First-principles data

alpha-quartz SiO$_{2}$(0001) bearing 9.7 geminal silanol groups per square nanometer, surface Si atom (bonded to 4 O; 2.8 Å below the surface's top heavy atom; one of 7 alike) by r2SCAN+rVV10 => shortest Si–O bond 1.61 Å, maximum bond distance r$_{max}$(Si–O) 1.62 Å